ferroelectric orthorhombic HfO2 (space group Pca21) with 6.25% of the anion sites occupied by Se, no applied stress or strain, modeled with a Hf32O60Se4 cell; r²SCAN+rVV10 (remark: not checked against measurements); average high-frequency dielectric constant ε_∞: 5.31
O at the Σ3 (112)[1-10] symmetric tilt grain boundary in fcc Ir, interstitial, 2.76 solute atoms per nm²; PBEsol + Landauer transport (remark: the same calculation in r2SCAN missed its lab check on pure metals' clean boundaries; may not be converged); solute contribution to the specific grain boundary resistance: -0.019 fΩ m²; resistance–area product (RA): 0.544 fΩ m²; mean electron reflectivity: 52.2 %; areal Landauer conductance: 0.9594 ×10¹⁵ S/m²
Al (Fm-3m, No. 225), S interstitial at the 60° 1/2⟨110⟩ dislocation, b = 1/2⟨110⟩, ξ ∥ ⟨110⟩, (111) glide plane, defect repeated periodically every 8.5 Å along the line; PBEsol; distance between S and its closest neighboring atom at the core: 2.38 Å; Löwdin atomic charge of S at the dislocation core: -0.09 e; lowest-energy site to core center distance: 1.4 Å; excess Voronoi volume of its most stable site in the clean dislocation core: 3.8 %
wurtzite GaN (P63mc), Ge on Ga's site next to a vacancy of Ga, net spin 2 μB at charge 0 and 1 μB at charge -1; DD-r²SCAN (remark: the carrier changes its orbital on the way; from an extrapolated curve; such barriers missed their lab check, and real ones can be far lower); classical e⁻ capture barrier (CCD curve crossing, q_initial = 0): 0.64 eV; classical activation energy for hole capture at charge -1, from the CC diagram: 0.63 eV